Calculated properties

At the optB88-vdW//r2SCAN+rVV10 level, the reaction [C7H6O]* + Mo(CO)6 → [C7H6O]Mo(CO)5* + CO at a full inhibitor layer of benzaldehyde (bound by benzaldehyde → benzaldehyde*; 2.2 per nm²), less one molecule per cell, on bare TiN(100) (1.78 nm² cell) (remark: not checked against measurements; its electronic state is in doubt) shows a reaction energy to the adsorbed products, relative to the separated reactants of -0.55 eV and an energy of the separated products relative to the separated reactants of -0.21 eV.
According to transition-state theory on ωB97M-V//r2SCAN+rVV10, bis(ethylcyclopentadienyl)ruthenium adsorbed on a full inhibitor layer of (dimethylamino)trimethylsilane (bound by SiMe3(NMe2) → SiC3H9* + C2H6N*; 0.7 per nm²) on SiO2 (amorphous, dried, strained exposed Si, 1.4 free OH/nm²) (1.45 nm² supercell) (remark: not checked against measurements; one patch of a glass that a learned potential made; the slab has a lower form; with estimated vibrations) has an activation energy of non-dissociative desorption at 250 °C (Arrhenius) of 1.03 eV, a log10[k_des,mol (s⁻¹)] at 150 °C of 6.0, a log10[k_des,mol (s⁻¹)] at 250 °C of 8.3 and a log10[k_des,mol (s⁻¹)] at 350 °C of 9.9.
At the transition-state theory on r2SCAN+rVV10 level, the reaction [C6H4N3]* + HfCp(NMe2)3 → NMe2* + [C6H4N3]Hf(C5H5)(NMe2)2* (HfCp(NMe2)3 = (cyclopentadienyl)tris(dimethylamido)hafnium) at a full inhibitor layer of benzotriazole (bound by benzotriazole + OH* → C6H4N3* + H2O; 4.2 per nm²) on amorphous HfO2 surface with an OH density of 6.7 nm⁻² (A = 1.19 nm², P = 10 Pa) (remark: not checked against measurements; a higher saddle may lie on the way; a product has no bond to the surface, and might desorb; from a constrained structure, not a true saddle; one patch of a glass that a learned potential made; with estimated vibrations) shows a log10(k_−1/s⁻¹) for the reverse step at 250 °C of -11.8.
According to transition-state theory on optB88-vdW//r2SCAN+rVV10, the reaction [C8H17S]* + Ru(tmm)(CO)3 → [C8H17S]Ru(tmm)(CO)2* + CO (Ru(tmm)(CO)3 = tricarbonyl(trimethylenemethane)ruthenium) at a full inhibitor layer of 1-octanethiol (bound by OctSH → C8H17S* + ½ H2; 6.1 per nm²), less one molecule per cell, on bare Cu(111) (1.48 nm² cell, gas at 10 Pa) (remark: not checked against measurements; a structure isn't fully relaxed; from a constrained structure, not a true saddle; other bonds change too; with estimated vibrations) has a log k (base 10, k in s⁻¹) for the surface reaction from the adsorbed state at 250 °C of -19.8 and a base-10 logarithm of the reactive sticking coefficient, 250 °C of -30.8.
At the transition-state theory on rev-vdW-DF2//r2SCAN+rVV10 level, tris(acetylacetonato)ruthenium adsorbed on a full inhibitor layer of bis(dimethylamino)dimethylsilane (bound by SiMe2(NMe2)2 → SiC6H17N2* + ½ H2; 1.9 per nm²), less one molecule per cell, on clean Ru(0001) surface (A = 1.57 nm², P = 10 Pa) (remark: not checked against measurements; it binds more strongly between the inhibitors; rates may be too high at low temperature; with estimated vibrations) shows a common logarithm of the fraction of sites occupied by the intact molecule at equilibrium at 250 °C, disregarding reactions of -5.2.
At the transition-state theory on r2SCAN+rVV10 level, the reaction Mo(cht)(CO)3 → C10H7MoO3* + H* (by C-H scission; Mo(cht)(CO)3 = tricarbonyl(cycloheptatriene)molybdenum) at a full inhibitor layer of aniline (bound by aniline → C6H6N* + ½ H2; 2.7 per nm²), less one molecule per cell, on clean W(110) surface (A = 1.48 nm², P = 10 Pa) (remark: not checked against measurements; with estimated vibrations) shows an Arrhenius activation energy Ea with the adsorbed state as initial state, T = 250 °C of 0.46 eV, a base-10 logarithm of the Arrhenius A factor for reaction from the adsorbed precursor state in s⁻¹ at 250 °C of 13.1, a log k (base 10, k in s⁻¹) for the surface reaction from the adsorbed state at 250 °C of 8.7, a log10(k_−1/s⁻¹) for the reverse step at 250 °C of 2.6 and a base-10 logarithm of the reactive sticking coefficient, 250 °C of 0.0.
At the transition-state theory on HSE06-D3(BJ)//r2SCAN+rVV10 level, Mo(CO)6 adsorbed on a full inhibitor layer of octylphosphonic acid (bound by OctPO3H2 → OctPO3H2*; 4.5 per nm²), less one molecule per cell, on amorphous Al2O3 surface with an OH density of 7.2 nm⁻² (A = 1.11 nm², P = 10 Pa) (remark: not checked against measurements; one patch of a glass that a learned potential made; the reference layer relaxed to a lower form; the slab has a lower form; with estimated vibrations) shows a common logarithm of the fraction of sites occupied by the intact molecule at equilibrium at 250 °C, disregarding reactions of -7.4.